Simulation summary

At the DFT-r2SCAN level, Ag2Ta2Se5S in Cm (+2% axial strain along [010] at fixed cross-section) shows an energy relative to the unstrained structure of 3.760 meV atom⁻¹ and a σ_uniaxial (tensile > 0) of 2.906 GPa.
At the rev-vdW-DF2 level, cinnabar (HgS) in P3221 (-0.75% biaxial strain in the (11-20) plane) shows an energy relative to the unstrained structure of 0.420 meV atom⁻¹ and an average in-plane stress (tensile positive) of -0.365 GPa.
At the MACE-MPA-0 (machine-learned potential) level, V3Cr4 in R-3 (uniaxial [0001] strain of +0.5%) shows an energy relative to the unstrained structure of 0.172 meV atom⁻¹ and a σ_uniaxial (tensile > 0) of 0.888 GPa.
According to EAM (force field), Co2Pd6Ni in Fmmm (biaxial ε∥ = -0.75%, (001) plane) has an energy relative to the unstrained structure of 0.840 meV atom⁻¹ and an average in-plane stress (tensile positive) of -1.336 GPa.
At the PET-OMat-S (machine-learned potential) level, zinc-blende CdS (uniaxial [110] strain of +2%) shows an energy relative to the unstrained structure of 1.672 meV atom⁻¹ and a σ_uniaxial (tensile > 0) of 0.997 GPa.
According to DFT-r2SCAN, La2AgAs2O in C2/m (uniaxial [001] strain of +1.6%) has an energy relative to the unstrained structure of 0.620 meV atom⁻¹ and a σ_uniaxial (tensile > 0) of 0.650 GPa.
At the DFT-PBEsol level, ScNiGa in P-62m (uniaxial [1-100] strain of +3%) (remark: doubtful) shows an energy relative to the unstrained structure of 5.091 meV atom⁻¹.
At the MACE-MPA-0 (machine-learned potential) level, CaGe4O9 in C2 (+0.5% biaxial strain in the (010) plane) shows an energy relative to the unstrained structure of 0.411 meV atom⁻¹ and an average in-plane stress (tensile positive) of 1.044 GPa.
According to DFT-r2SCAN, IrSbP in P21/c (+1.6% biaxial strain parallel to (001), zero out-of-plane strain) has an energy relative to the unstrained structure of 12.11 meV atom⁻¹ and an average in-plane stress (tensile positive) of 6.260 GPa.
According to PBEsol+D3, Te in P3121 (shear strain of +5.4% between the [11-20] and [1-100] directions) has an energy relative to the unstrained structure of 8.880 meV atom⁻¹ and a τ_shear of 1.579 GPa.
According to MACE-MPA-0 (machine-learned potential), ZrNi2Si2 in I4/mmm (biaxial ε∥ = +1%, (100) plane) has an energy relative to the unstrained structure of 2.320 meV atom⁻¹ and an average in-plane stress (tensile positive) of 2.643 GPa.
At the EAM (force field) level, Ti2CuAl in Pmmm (+1.5% biaxial strain in the (001) plane) (remark: doubtful: it relaxed to a cell whose proportions differ from the given one's by over 8%) shows an energy relative to the unstrained structure of 2.874 meV atom⁻¹ and an average in-plane stress (tensile positive) of 1.929 GPa.